Calculations on the reaction PhSH → SPh* + H* (by S-H scission; PhSH = benzenethiol) on clean (110) facet of W (1.13 nm² surface unit cell, gas-phase pressure of 10 Pa) with transition-state theory on rev-vdW-DF2//r²SCAN+rVV10 (remark: this method missed its lab check on sticking probabilities; an upper limit; no saddle was found) yield a log10 of the reaction probability per collision (250 °C) of 0.0. Calculations on the gas-phase silylation Ru(MeCp)2 + SiH4 → Ru(MeCp)(SiH3) + MeCpH (MeCpH: 1-methylcyclopentadiene) with transition-state theory with Eckart tunneling on ωB97M-V//ωB97X-D3(BJ) (remark: not checked against measurements; in ωB97M-V at 300 °C it's limited by the products' separation, so only an upper bound) yield a log10 of the reaction probability per collision (100 °C, high-pressure limit) of -38.2, a log10 of the reaction probability per collision (200 °C, high-pressure limit) of -29.3, a log10 of the reaction probability per collision (300 °C, high-pressure limit) of -23.6 and a log10 of the reaction probability per collision (400 °C, high-pressure limit) of -19.5. Calculations on the reaction [C2H5O]* + MoO2Cl2 → Cl* + [C2H5O]MoO2Cl at a full inhibitor layer of ethanol (bound by EtOH + OH* → C2H5O* + H2O; 4.1 per nm²), less one molecule per cell, on OH-terminated amorphous TiO2 (4.1 OH nm⁻²) (1.46 nm² surface unit cell, gas-phase pressure of 10 Pa) with transition-state theory on optB88-vdW//r²SCAN+rVV10 (remark: not checked against measurements; no saddle was found; one patch of a glass that a learned potential made; the products lie above the transition state; with estimated vibrations) yield a log10 of the reaction probability per collision (400 °C) of -0.2. With transition-state theory on rev-vdW-DF2//r²SCAN+rVV10, we obtain for the reaction O-H* + Zr(NMe2)4 → O-Zr(NMe2)3* + HNMe2 (Zr(NMe2)4 = tetrakis(dimethylamido)zirconium) on methylated a-SiO2 representing SiOCH, with surface densities of 2.8 nm⁻² for Si-CH3 and 1.4 nm⁻² for OH (1.45 nm² surface unit cell, gas-phase pressure of 10 Pa) (remark: this method missed its lab check on sticking probabilities; an upper limit; no saddle was found; one patch of a glass that a learned potential made; the slab may have a lower form) a log10 of the reaction probability per collision (250 °C) of 0.0. With transition-state theory with Eckart tunneling on ωB97M-V//ωB97X-D3(BJ), we obtain for the gas-phase protolysis Ni(CH2CHCH2)Cp + HI → NiCpI + CH3CHCH2 (remark: this method missed its lab check on rates; needs a change of spin, so may be far slower) a log10 of the reaction probability per collision (100 °C, triplet path, high-pressure limit) of -10.8, a log10 of the reaction probability per collision (200 °C, triplet path, high-pressure limit) of -9.0, a log10 of the reaction probability per collision (300 °C, triplet path, high-pressure limit) of -7.7 and a log10 of the reaction probability per collision (400 °C, triplet path, high-pressure limit) of -6.8. Calculations on the reaction Mo(C6H6)2 → C12H11Mo* + H* (by C-H scission) on clean (110) facet of Mo (1.12 nm² surface unit cell, gas-phase pressure of 10 Pa) with transition-state theory on r²SCAN+rVV10 (remark: this method missed its lab check on sticking probabilities; a structure isn't fully relaxed; crowded by its periodic images) yield a log10 of the reaction probability per collision (250 °C) of 0.0. Calculations on Al(CH3)2Cl + N2H4 → Al(NH2NH)(CH3)Cl + CH4 (gas-phase protonolysis) with transition-state theory with Eckart tunneling on ωB97M-V//ωB97X-D3(BJ) (remark: this method missed its lab check on rates) yield a log10 of the reaction probability per collision (100 °C, high-pressure limit) of -7.6, a log10 of the reaction probability per collision (200 °C, high-pressure limit) of -7.2, a log10 of the reaction probability per collision (300 °C, high-pressure limit) of -6.9 and a log10 of the reaction probability per collision (400 °C, high-pressure limit) of -6.6. With transition-state theory on optB88-vdW//r²SCAN+rVV10, we obtain for the reaction O-H* + HfCp(NMe2)3 → O-Hf(C5H5)(NMe2)2* + HNMe2 (HfCp(NMe2)3 = (cyclopentadienyl)tris(dimethylamido)hafnium) on Mo native oxide, modeled as a-MoO3 with 4.1 OH/nm² (1.46 nm² surface unit cell, gas-phase pressure of 10 Pa) (remark: r2SCAN+rVV10 missed its lab check on sticking probabilities; an upper limit; no saddle was found; one patch of a glass that a learned potential made) a log10 of the reaction probability per collision (250 °C) of 0.0.